Calculated properties

r2SCAN+rVV10 gives the reaction O-AlMe2* + glycol → O-AlMe(OCH2CH2OH)* + CH4 (co-reactant's ligand exchange; following O-H* + AlMe3 → O-AlMe2* + CH4; the grafted Al is bonded to one O and one OH of the surface) on α-cristobalite SiO2(101) with 4.9 single silanols per nm² (1.63 nm² cell) a highest occupied level of the slab (after the step, with any gaseous product gone, relative to vacuum) of -6.97 eV, a lowest unoccupied level of the slab (after the step, with any gaseous product gone, relative to vacuum) of -1.28 eV and a change in the cell's outward dipole (after the step, with any gaseous product gone, from the surface before the step) of 0.22 e Å.